Compound; Space group; Case; Functional; Remark; Result; expt.
CdZn15S10Te6; P3m1; two widely spaced dopants; Stillinger-Weber (force field); -; E(pair) − E(isolated defects) -0.011 eV; -
Au3SrSi2 (100); C2/m; 14.6 Å thick layer; r2SCAN; -; specific surface energy 0.89 J/m^2; -
Ga2Ir2Ta2Zr (10-11); R-3m; 7.4 Å thick layer; PET-OMat-S (machine-learned potential); -; specific surface energy 1.93 J/m^2; -
Zn3Sr3SiGe2; R32; -; r2SCAN; -; formation energy per atom -0.57 eV/atom; -
Ni3Pd4Co; P3m1; -; EAM (force field); -; lowest ω_opt(Γ) (< 0 if imaginary) 37.97 1/cm; -
MoMg3O6; R3; point defect Au_Mg (site 2 of 3), dopant: Au, 16.7%; HSE06; -; "calculated energy separation between the highest filled and lowest empty states 1.386 eV; net μ_spin per cell 1 μ_B; maximum atom-resolved spin moment 0.473 μ_B"; -
BiSF; Pnma; neutral F interstitial, 24-atom cell, from the pure elements; r2SCAN+D3(BJ); -; energy of formation -0.49 eV; -
Ga2In3AsSb4; C2; -; r2SCAN; -; "lattice parameter a 6.293 Å; lattice parameter b 31.59 Å; lattice parameter c 4.446 Å"; -
WZrO4; I41/amd; neutral point defect Ne_i, 24-atom supercell, referenced to the pure elements; PBEsol; -; energy of formation 3.61 eV; -
AlGaIn2As4; P3m1; point defect Cd_In (site 1 of 2), 1 out of 8; HSE06; -; "calculated largest energy gap near the Fermi level 0.539 eV; calculated energy separation between the highest filled and lowest empty states 0.000 eV"; -
Zr4Co5RhNi6; Fmmm; -; PET-OMat-S (machine-learned potential); -; V/N 13.3 Å3/atom; -
AlNb4C2As (11-20); P-6m2; 8.0 Å thick layer; HSE12s; -; calculated energy gap 0.00 eV; -
Al5Cu2 (110); I4/mmm; 9.9 Å thick layer; HSEsol; doubtful: it includes the strain energy of another functional's geometry; specific surface energy 1.22 J/m^2; -
NbBaAs; P4/nmm; neutral point defect As_Nb, 24-atom supercell, referenced to the pure elements; HSE06; doubtful: it includes the strain energy of another functional's geometry; energy of formation 0.79 eV; -
HgO; P3221; point defect Bi_Hg, 1 out of 12; LDA; -; "calculated largest energy gap near the Fermi level 0.645 eV; calculated energy separation between the highest filled and lowest empty states 0.000 eV"; undoped HgO (montroydite, Pnma): band gap 1.9 eV
SrZn2Al2; -; (100) film, about 8 Å thick (on the ordered crystal's own axes), with Si for the outermost Al; OFR2; doubtful; density of states within about 0.2 eV of the Fermi energy 0.336 states/eV per atom; -
PdPtSrO6 (11-20); P312; 5.2 Å thick layer; r2SCAN; -; "average nearest-neighbor distance ⟨dNN⟩ 1.913 Å; film thickness (nucleus to nucleus) 4.690 Å; minimum atomic pair distance r_min 1.801 Å"; -
Ni12Pt2Si7; P-6; neutral point defect V_Pt (site 2 of 2), 42-atom host supercell; r2SCAN; -; density of states within about 0.4 eV of the Fermi energy 0.423 states/eV per atom; -
Hf6ZnSn2; P-62m; (10-10) surface, 6.6 Å film; PBEsol; -; specific surface energy 2.02 J/m^2; -
AgBaF5 (100); P-1; 8.3 Å thick layer; HISS; -; E_vac − E_CBM 5.28 eV; -
ZrPbO3; Amm2; -; r2SCANh; -; calculated energy gap 3.77 eV; -
Zr5Hf3N8; R-3m; point defect C_N (next to 3 Hf and 3 Zr), 1 out of 16; PBEsol; -; substitution energy 1.55 eV; -
1T-TiTe2; P-3m1; Sb substituting for Ti, 1 in 9; rVV10; -; density of states within about 0.4 eV of the Fermi energy 0.545 states/eV per atom; -
Ag2AuPt (110); Pmm2; 4.6 Å thick layer; EAM (force field); -; specific surface energy 1.23 J/m^2; -
Au3Cr; I4/mmm; neutral point defect N_i, 32-site supercell, μ_Au at the Au-rich limit; r2SCAN+rVV10; doubtful: it includes the strain energy of another functional's geometry; energy of formation 2.11 eV; -
InTeS; P21/c; -; PBEsol; -; "Hill-averaged shear modulus GH 14.85 GPa; modulus of elasticity (Hill average) 39.24 GPa; ν (Hill average) 0.321; polycrystalline P-wave velocity 3.172 km/s; transverse elastic wave velocity in the polycrystal 1.627 km/s; Debye characteristic temperature from elastic data 180.7 K"; -
Ni6Pt3Co5; P3m1; -; EAM (force field); -; bulk modulus B0 184 GPa; -
FeTeO3F; P21/c; (001) surface, 6.2 Å film; PBEsol+DMFT; not the ground state; "largest long-lived d-shell local moment in the paramagnetic state 4.701 μ_B; max. d-shell μ_inst 4.729 μ_B"; -
MgRhPdZn; F-43m; -; PBEsol; -; "density of states within about 0.2 eV of the Fermi energy 0.304 states/eV per atom; Fermi velocity averaged over the Fermi surface 6.652 10⁵ m/s; Hill-averaged shear modulus GH 68.55 GPa; modulus of elasticity (Hill average) 178.4 GPa; elastic stiffness coefficient c11 210.0 GPa; elastic stiffness coefficient c12 119.2 GPa"; -
Hf2ZrNbN4; P-6m2; (11-20) surface, 4.6 Å film; r2SCAN+SOC; -; density of states within about 0.2 eV of the Fermi energy 0.646 states/eV per atom; -
VTeI; P21/m; 2D sheet, 1 layer thick; PET-OMat-S+D3(BJ) (machine-learned potential); -; formation energy per atom -0.40 eV/atom; -
Mo5W4Nb (110); P4/mmm; 8.9 Å thick layer; r2SCAN; -; electron work function 4.69 eV; -